Calculated properties

## GaIn2La3 in P-3m1, No. 164, uniaxial [11-20] strain of -1.5%
r²SCAN results
strain averaged over the two transverse directions: 0.496 %